DFT results

We ran DFT-HSE06 on CdCu2S2SnTe2 [Fmm2] and found that its calculated smallest direct gap is 0.56 eV.